Computed values

## trigonal Ti2V4W3(10-10) (space group P-3m1, trigonal), film thickness 11.3 Å
HSEsol results
work function: 3.9 eV

## trigonal Cd2SeS (space group P3m1, trigonal)
DFT (r2SCAN) results
electron effective mass: 0.12 electron masses

## trigonal HfTi2Mn8Zn (space group P3m1, trigonal)
hybrid DFT (HSE06) results
density of states within about 0.4 eV of the Fermi level: 0.663 states/eV per atom

## rhombohedral Na2LaO6I (space group R-3, rhombohedral), Gd(La) center, site fraction 1/7
DFT-PBEsol results
net spin moment of the cell: 7 μB
largest spin moment on one atom: 6.845 μB

## tetragonal WCr (space group P4/nmm, tetragonal)
hybrid DFT (HSE06) results
remark: doubtful: it includes the strain energy of another functional's geometry
formation energy: 0.6 eV per atom

## MoSi2-type Au2Al(100), film thickness 6.7 Å
vdW-DF-cx results
remark: doubtful: it includes the strain energy of another functional's geometry
surface energy: 1.7 J/m²

## tetragonal Ti3MoCu2(110) (space group P4/mmm, tetragonal), film thickness 8.9 Å
hybrid DFT (HSE06) results
work function: 4.4 eV

## cubic PtSbAs(001) (space group P213, cubic), film thickness 9.3 Å
revTPSS results
remark: doubtful: it includes the strain energy of another functional's geometry
surface energy: 1.0 J/m²